Calculated properties

crystal  space group  system  theory  remark  result
Ta₂N  P3̄1m  Zn solute, chemical-potential range limited by precipitation of the pure elements or by vacancies forming spontaneously, without other compounds as competing phases  optB86b-vdW on r²SCAN geometries  the same calculation in r2SCAN missed its lab check  equilibrium Ea for Ta-vacancy-assisted diffusion from the ground-state site, Ta-rich 5.97 eV; equilibrium activation energy Q for diffusion via Ta vacancies in the N-rich limit, measured from its lowest-energy site 4.42 eV
TaN  P-62m  dissolved Zn, rich limits set by the pure elements or spontaneous vacancies, ignoring other compounds  DFT (r2SCAN)  this method missed its lab check; may not be converged with the cell's size; this route is in doubt  equilibrium Ea for Ta-vacancy-assisted diffusion from the ground-state site, Ta-rich 6.85 eV; equilibrium activation energy Q for diffusion via Ta vacancies in the N-rich limit, measured from its lowest-energy site 4.15 eV
Ta₂C  P3̄m1  Ir solute, chemical-potential range limited by precipitation of the pure elements or by vacancies forming spontaneously, without other compounds as competing phases  PBEsol on r²SCAN geometries  the same calculation in r2SCAN missed its lab check; this route is in doubt  equilibrium Ea for Ta-vacancy-assisted diffusion from the ground-state site, Ta-rich 7.69 eV; equilibrium activation energy Q for diffusion via Ta vacancies in the C-rich limit, measured from its lowest-energy site 6.69 eV
TaSi2  P6222  dissolved Hf, rich limits set by the pure elements or spontaneous vacancies, ignoring other compounds  RPBE on r²SCAN geometries  the same calculation in r2SCAN missed its lab check; this route is in doubt  equilibrium Ea for Ta-vacancy-assisted diffusion from the ground-state site, Ta-rich 8.30 eV; equilibrium activation energy Q for diffusion via Ta vacancies in the Si-rich limit, measured from its lowest-energy site 6.97 eV